r²SCAN run on LiAl₃SnSb₂ (#44), temperature: 300, carriers: holes, doping: 19 finished: second-best-axis μ_p at room temperature computed with AMSET = 453 cm² V⁻¹ s⁻¹, fraction of hole scattering due to polar phonons in the pure crystal at room temperature = 83 %, intrinsic hole–polar-phonon scattering rate at room temperature = 9.5 per ps, μ_h (p = 10¹⁹ cm⁻³, 300 K, AMSET) = 253 cm² V⁻¹ s⁻¹, electrical conductivity σ computed with AMSET for 10¹⁹ cm⁻³ hole doping at room temperature = 406 S/cm, p-type PF_max (AMSET, best axis, 300 K) = 28.3 μW/(cm K²)